crystal & space group & method & remark & energy relative to the P-43m order [meV/atom] \\
\hline
NaAg3HfS4 & #46 & MS0 & doubtful: it includes the strain energy of another functional's geometry & 84.58 \\